Simulation summary

compound  symmetry  system  theory  remark  E_f [eV]
NaTlCdTe₂  C2/m, #12  neutral Liᵢ center, 30-atom cell, from the pure elements  HSE06 hybrid DFT  doubtful: it includes the strain energy of another functional's geometry  0.02
Mg₁₄GaSn  P6̄m2, #187  neutral Sn_Mg center (next to 1 Ga, 10 Mg and 1 Sn), 32-atom cell, from the pure elements  SG4  doubtful: it includes the strain energy of another functional's geometry  -0.42
RuNiGe4  Fmmm  neutral Ge vacancy, 24-atom cell, from the pure elements  PET-MAD-S 1.6 (machine-learned potential)  -  0.95
CaPb₄S₅  I4/m, #87  neutral v_S center (next to 2 Ca and 4 Pb), 40-atom cell, from the pure elements  r2SCAN meta-GGA  -  3.21